Simulation summary

[PET-OMAD-S (machine-learned potential)] Mo5WGe6Si6 (Amm2): G_VRH = 144.2 GPa, VRH-averaged elastic modulus E = 344.9 GPa, ω_max(Γ) of the simulation cell = 366.5 cm^-1, enthalpy of mixing ΔH_mix from the Fmm2 end members WGeSi and MoGeSi = -0.686 meV per atom, Poisson's ratio (Voigt–Reuss–Hill average) = 0.196, speed of sound (longitudinal, polycrystalline) = 6.768 km/s
[SevenNet-l3i5 (machine-learned potential)] TiNbO4 (I4_1md): G_VRH = 78.87 GPa, VRH-averaged elastic modulus E = 209.7 GPa, elastic tensor component C11 = 390.1 GPa, elastic tensor component C12 = 45.02 GPa, elastic tensor component C13 = 155.0 GPa, elastic tensor component C33 = 364.1 GPa